Calculated properties

compound & space group & case & theory & remark & result \\
\hline
an O vacancy near the interface of SiO2 on Si(001) & - & 3.1 Å into the amorphous SiO2 from interface 2, at a site bonded to 2 Si & TASK & one site in one model; one charge is only metastable; the carrier is trapped on other atoms nearby; its rebonding leaves an atom further out short of a bond; the defect moves or rebonds away from this site; not converged with the cell's size; the same calculation in HSE06 missed its lab check & +2/+1 trap level above the silicon valence band edge -0.69 eV \\
HfSiO4 & I41/amd & Fe on Si's site, with the pure elements as reservoirs & HSE06 & a hybrid suits this metal reservoir poorly; not checked against measurements & defect formation energy ΔH$_{D}$,q (q = -2, E$_{F}$ = E$_{V}$) 13.43 eV \\
S_Se in free-standing puckered monolayer GeSe & - & - & r²SCAN+rVV10 & the same atoms are lower as another defect; an unsure charge correction; such values missed their lab check & trap level E$_{t}$ − E$_{v}$ (0/-2) 2.12 eV; trap depth E$_{c}$ − E$_{t}$ (0/-2) -0.51 eV; vacuum-aligned ε(0/-2) -2.87 eV \\
additional C atom in a-W$_{4}$N & - & averaged over cells, highest saddle of the easiest percolating path & r2SCAN & a learned potential made the glass & distance from C to the nearest host atom 1.96 Å; coordination number of C 5 \\